Calculated properties

DFT-r2SCAN gives NaLa2TaO6 in I4/m a theoretical density of 7.13 g/cm³, an E$_{hull}$ (compound itself excluded from the hull) of 82 meV atom⁻¹ and a cohesion energy of 6.66 eV per atom.
DFT-r2SCAN gives TaLaSr$_{2}$O$_{6}$ in P2$_{1}$/c a theoretical density of 6.52 g/cm³, an E$_{hull}$ (compound itself excluded from the hull) of 5 meV atom⁻¹ and a cohesion energy of 6.62 eV per atom.
DFT-r2SCAN predicts that UGd$_{2}$O$_{5}$ in R$\bar{3}$m has a theoretical density of 9.38 g/cm³ and a cohesion energy of 7.13 eV per atom.
r²SCAN+U predicts that Cr$_{2}$CuO$_{7}$ in C2/c has a theoretical density of 3.03 g/cm³ and an E$_{hull}$ (compound itself excluded from the hull) of 10 meV atom⁻¹.
r²SCAN+rVV10 predicts that B1 RbBr has a theoretical density of 3.42 g/cm³, an E$_{hull}$ (compound itself excluded from the hull) of -312 meV atom⁻¹ and a cohesion energy of 3.14 eV per atom. When RbBr (Fm-3m) is measured, the density is 3.35 g/cm³ (face-centred cubic) and the cohesive energy is 584 kJ/mol (heats of formation).
r²SCAN+rVV10 gives EuLiAs in P$\bar{6}$m2 a theoretical density of 5.90 g/cm³, an E$_{hull}$ (compound itself excluded from the hull) of 35 meV atom⁻¹, a cohesion energy of 3.54 eV per atom and a total density of states (TDOS) at E$_{F}$ of 0.56 per eV per atom.
DFT-r2SCAN predicts that CrSc$_{2}$Rb$_{3}$O$_{6}$ in C2/m has a theoretical density of 4.86 g/cm³, an E$_{hull}$ (compound itself excluded from the hull) of 35 meV atom⁻¹ and a cohesion energy of 5.18 eV per atom.
r²SCAN+U gives Cs7Mn2F11 in I4/mmm a theoretical density of 4.70 g/cm³ and an E$_{hull}$ (compound itself excluded from the hull) of 2 meV atom⁻¹.
DFT-r2SCAN gives MnCuKSe$_{2}$ in Cccm a theoretical density of 4.59 g/cm³, an E$_{hull}$ (compound itself excluded from the hull) of 8 meV atom⁻¹ and a cohesion energy of 3.55 eV per atom.
r²SCAN+rVV10 predicts that CsInBiSb in Cmmm has a theoretical density of 5.93 g/cm³ and a cohesion energy of 2.60 eV per atom.
r²SCAN+rVV10 predicts that Ni2PdBr6 in P-31m has a theoretical density of 5.43 g/cm³, an E$_{hull}$ (compound itself excluded from the hull) of 23 meV atom⁻¹ and a cohesion energy of 3.15 eV per atom.
DFT-r2SCAN gives Co$_{3}$Fe$_{5}$ in Cmmm a theoretical density of 8.29 g/cm³, an E$_{hull}$ (compound itself excluded from the hull) of 0 meV atom⁻¹, a cohesion energy of 4.87 eV per atom and a total density of states (TDOS) at E$_{F}$ of 0.27 per eV per atom.
DFT-r2SCAN gives SiO$_{2}$ in I$\bar{4}$3m a theoretical density of 1.77 g/cm³, an E$_{hull}$ (compound itself excluded from the hull) of 16 meV atom⁻¹ and a cohesion energy of 6.46 eV per atom. When SiO2 (hexagonal) is measured, the density is 2650 kg/m³ (298 K). When SiO2 (phase not stated) is measured, the cohesive energy is 1857 kJ/mol (atomisation enthalpy).
DFT-PBE gives Pb$_{3}$As$_{2}$O$_{8}$ in Cm a theoretical density of 7.11 g/cm³, an E$_{hull}$ (compound itself excluded from the hull) of 27 meV atom⁻¹ and a cohesion energy of 4.34 eV per atom. Measurements on Pb3As2O8 (phase not stated) find a density of 7.8 g/cm³ (given as specific gravity).
r²SCAN+rVV10 gives W$_{3}$CuTeI$_{5}$ in P$\bar{1}$ a theoretical density of 7.76 g/cm³, an E$_{hull}$ (compound itself excluded from the hull) of 27 meV atom⁻¹ and a cohesion energy of 4.07 eV per atom.
DFT-PBE gives NiLuO$_{3}$ in Pnma a theoretical density of 8.91 g/cm³, an E$_{hull}$ (compound itself excluded from the hull) of 9 meV atom⁻¹, a cohesion energy of 5.80 eV per atom and a total density of states (TDOS) at E$_{F}$ of 0.14 per eV per atom.
r²SCAN+rVV10 gives CsCu2Cl3 in Cmcm a theoretical density of 4.14 g/cm³, an E$_{hull}$ (compound itself excluded from the hull) of 31 meV atom⁻¹ and a cohesion energy of 3.37 eV per atom.
DFT-r2SCAN gives Ba$_{2}$SbTe in C2/m a theoretical density of 5.16 g/cm³, an E$_{hull}$ (compound itself excluded from the hull) of 37 meV atom⁻¹ and a cohesion energy of 3.86 eV per atom.
r²SCAN+D3 predicts that Mg(OH)$_{2}$·H$_{2}$O in P1 has a theoretical density of 1.97 g/cm³.
DFT-PBE predicts that Cs2BaVI6 in P31c has a theoretical density of 3.92 g/cm³, an E$_{hull}$ (compound itself excluded from the hull) of 47 meV atom⁻¹ and a cohesion energy of 2.94 eV per atom.
DFT-r2SCAN predicts that Li$_{5}$BC$_{2}$ in R$\bar{3}$m has a theoretical density of 1.61 g/cm³, an E$_{hull}$ (compound itself excluded from the hull) of 135 meV atom⁻¹ and a cohesion energy of 3.73 eV per atom.
DFT-PBE gives Co$_{3}$FeY$_{2}$ in P6$_{3}$/mmc a theoretical density of 7.22 g/cm³, an E$_{hull}$ (compound itself excluded from the hull) of 25 meV atom⁻¹, a cohesion energy of 4.88 eV per atom and a total density of states (TDOS) at E$_{F}$ of 1.32 per eV per atom.
DFT-PBE gives TiCu$_{3}$CsS$_{4}$ in Pma2 a theoretical density of 3.60 g/cm³, an E$_{hull}$ (compound itself excluded from the hull) of -57 meV atom⁻¹ and a cohesion energy of 4.08 eV per atom.
r²SCAN+rVV10 predicts that Cs$_{2}$N$_{3}$Br in P4/mbm has a theoretical density of 4.02 g/cm³, an E$_{hull}$ (compound itself excluded from the hull) of -7 meV atom⁻¹ and a cohesion energy of 3.77 eV per atom.
DFT-PBE gives ZnLi$_{2}$SiO$_{4}$ in Pmn2$_{1}$ a theoretical density of 3.40 g/cm³, an E$_{hull}$ (compound itself excluded from the hull) of -31 meV atom⁻¹ and a cohesion energy of 4.96 eV per atom.
r²SCAN+rVV10 predicts that TiAg$_{2}$Se$_{3}$ in Cmc2$_{1}$ has a theoretical density of 5.70 g/cm³, an E$_{hull}$ (compound itself excluded from the hull) of 109 meV atom⁻¹ and a cohesion energy of 3.83 eV per atom.
r²SCAN+rVV10 predicts that Bi$_{2}$AgMn$_{2}$Na in P4mm has a theoretical density of 7.75 g/cm³, a cohesion energy of 2.82 eV per atom and a total density of states (TDOS) at E$_{F}$ of 0.278 per eV per atom.
DFT-r2SCAN predicts that BaSO$_{4}$ in Pnma has a theoretical density of 4.45 g/cm³, an E$_{hull}$ (compound itself excluded from the hull) of -157 meV atom⁻¹ and a cohesion energy of 5.18 eV per atom. In the lab, BaSO4 (Pnma) shows a density of 4.5 g/cm³ (orthorhombic, 298 K) and a cohesive energy of 2929 kJ/mol (298 K, standard enthalpy of atomisation).
DFT-r2SCAN predicts that Mg$_{2}$CeC$_{2}$ in P$\bar{3}$m1 has a theoretical density of 4.71 g/cm³, an E$_{hull}$ (compound itself excluded from the hull) of 141 meV atom⁻¹ and a cohesion energy of 4.57 eV per atom.
DFT-PBE predicts that LiCsF$_{2}$ in C2/c has a theoretical density of 3.94 g/cm³, an E$_{hull}$ (compound itself excluded from the hull) of -9 meV atom⁻¹ and a cohesion energy of 3.96 eV per atom.
optB86b-vdW gives SnGeS$_{2}$ in Pmc2$_{1}$ a theoretical density of 4.77 g/cm³ and an E$_{hull}$ (compound itself excluded from the hull) of 12 meV atom⁻¹.
DFT-r2SCAN predicts that L12 In$_{3}$Sc has a theoretical density of 7.14 g/cm³, an E$_{hull}$ (compound itself excluded from the hull) of -46 meV atom⁻¹, a cohesion energy of 3.20 eV per atom and a total density of states (TDOS) at E$_{F}$ of 0.52 per eV per atom.